formula; symmetry; system; functional; result
K₂HgSnSe₄; I-42m; start: r²SCAN; G0W0@r2SCAN; "minimum direct gap from r²SCAN-based G₀W₀ 2.90 eV; r2SCAN-based G0W0 direct–fundamental gap difference 0.03 eV"
Ca₂RhH₇; Imm2; -; DFT-r2SCAN; magnetization M 0.00 μ_B/atom
Cs2HgO2; I4/mmm; carriers: electrons; a thermal average over PBEsol's bands (fitted to HSE06's, with spin-orbit coupling); HSE06 conductivity effective mass of electrons 1.019 m0
AgAuF4; C2/m; -; DFT-r2SCAN; "pressure coefficient of the mean refractive index 47.91 10⁻³ per GPa; highest photoelastic stress coefficient 156.08 per TPa; largest longitudinal-mode acousto-optic figure of merit 475.72 10⁻¹⁵ s³/kg; maximum n⁷p²/(ρv) for Brillouin scattering 6503.4 10⁻⁹ m² s/kg"
Cs2KWO3F3; R3m; -; DFT-r2SCAN; cell volume per atom 19.0 Å3/atom
Th₂PoTe; P4/mmm; -; r2SCAN+rVV10; calculated band-gap energy 0.00 eV
Li₃Zn₃Sb₂As; Imm2; -; a calculation of effective masses (r2SCAN on HSE06's structure, without spin-orbit coupling); "mh* along the lightest direction 0.12 m0; mh* along the heaviest direction 1.50 m0; vertical energy spacing from the valence band edge to the next band below 0.10 eV; minimum energy separation to the next conduction band for states near the CBM 0.95 eV; smallest separation ΔE_min to the next band for near-edge hole states 0.02 eV; average effective mass of the heavier carrier (r2SCAN) 0.25 m0"
LaPd₅; P6/mmm; -; DFT-PBEsol; bulk resistivity at room temperature 38.9 μΩ cm